Simulation summary

compound, symmetry, method, frequency of the lowest Γ-point optical mode (negative values denote imaginary frequencies) [cm⁻¹]
Mn6V5Ge, Cmmm, DFT-PBEsol, 170.1
Ni3GeSi, P-6m2, SevenNet-0 (machine-learned potential), 90.26
Bi4In2Ba3, C2/m, PET-OMAD-S (machine-learned potential), 21.34
PtIrSi, F-43m, DFT-PBEsol, 187.4
ZrAg2In, Fm-3m, DFT-PBEsol, 110.1
CdZn2SSe2, I-4m2, DFT-PBEsol, 47.11
GaMg2Ba2, C2/c, DFT-PBEsol, 50.42
CuNiNb6, I4/mmm, DFT-PBEsol, 44.69
FeCoPt, I4mm, MACE-MPA-0 (machine-learned potential), 114.8
BiMgCa, I4/mmm, DFT-PBEsol, 52.50
Ti8Al, I4/mmm, DFT-PBEsol, 132.6
PtFeHf2Sb2, I-42d, DFT-PBEsol, 90.87